First-principles data

crystal	space group	system	functional	result
(Bi$_{x}$As$_{1-x}$)$_{2}$Te$_{3}$ (x = 0.9)	R-3m	disordered solid solution	r²SCAN+rVV10	volume 34.5 Å³ per atom
orthorhombic MoWO$_{6}$	Amm2	H$_\text{i}$ defect, optimal growth conditions for forming the defect	r²SCAN with HSE06 band edges	formation energy with Fermi level at valence band top (charge +1) -1.96 eV; formation energy with Fermi level at valence band top (charge 0) 0.76 eV